We ran r2SCAN on BaSr2Pt7B2 (R-3m, rhombohedral) and found that its shear modulus G is 58.3 GPa, its Young's modulus (Y) is 153 GPa, its negative ratio of transverse to axial strain is 0.31, its ρ is 13.2 g/cc, its inverse volume compressibility is 134 GPa and its universal anisotropy is 0.32.
We ran r2SCAN on Fe2Ni5Pd5 (C2/m, monoclinic) and found that its distance between the nearest iron and nickel atoms is 2.53 angstrom, its distance between the nearest nickel and palladium atoms is 2.55 angstrom and its distance between the nearest iron and palladium atoms is 2.57 angstrom.
We ran r2SCAN on CrMn3Co4 (I4/mmm, tetragonal) and found that its wavelength of the dip in reflectivity is 510 nm and its reflectance at the dip minimum is 51 %.
We ran r2SCAN on TbVB4 (Pbam) and found that its unscreened free-electron (Drude) plasma energy is 1.93 eV, its unscreened plasma energy (minimum over polarisation directions) is 1.52 eV, its position of the lowest plasmon resonance is 19.80 eV, its absorptance averaged over the solar spectrum in the opaque limit is 50 %, its luminous transmittance T_lum for a 10 nm thin film is 27 % and its spectral width of the indefinite-permittivity range is 0.00 eV.
We ran r2SCAN on K2Al2As2O7 (P-3m1, trigonal) and found that its 4p orbital population per As atom (occupied states) is 1.8, its barycentre of the filled part of the As 4p band referenced to the valence band edge Ev is -3.37 eV, its 2p orbital population per O atom (occupied states) is 5.1 and its barycentre of the filled part of the O 2p band referenced to the valence band edge Ev is -2.50 eV.
We ran r2SCAN on Na2UO4 (Cmmm, orthorhombic) and found that its effective mass of electrons is 16.00 mₑ.
We ran r2SCAN on CaMnCoP2 (I-4m2) and found that its distance between the nearest cobalt and phosphorus atoms is 2.27 angstrom, its distance between the nearest manganese and phosphorus atoms is 2.27 angstrom and its distance between the nearest calcium and phosphorus atoms is 3.09 angstrom.
We ran r2SCAN on Y2Au3GaAl4 (P-4m2, tetragonal) and found that its reflectivity for light of wavelength 450 nm is 50 %, its reflectivity for light of wavelength 550 nm is 49 %, its reflectivity for light of wavelength 633 nm is 51 % and its reflectivity for light of wavelength 650 nm is 52 %.